| formula | symmetry | case | method | remark | electron effective mass m* [mₑ] |
|---|---|---|---|---|---|
| Mg4Bi2BrCl | P2/m | - | r²SCAN | doubtful: the cells may differ in a second way, such as a distortion that only some of them made, so their differences needn't come from the stated change | 0.10 |
| Mo2STe3 | P3m1 | +1% biaxial strain in the (0001) plane | GLLB-SC | doubtful: the gap is so narrow that the bands may be inverted | 0.77 |